Simulation summary

hafnium zirconium niobium nitride Hf2ZrNbN4 (space group Pmm2), neutral antisite Nb on the Hf sublattice (Nb(Hf)) (site 2 of 2), periodic cell with 32 atoms
functional: DFT (r2SCAN)
mean density of states in a window of roughly ±0.4 eV centred on EF: 0.313 states/eV per atom

calcium tantalum iridium silicide Ca2TaIr4Si3 (space group P-4m2), neutral vacancy on the Si sublattice (V(Si)) (4-fold site), periodic cell with 30 atoms
functional: DFT (r2SCAN)
mean outward NN displacement Δr around the defect: 0.150 Å
maximum host-atom displacement: 0.161 Å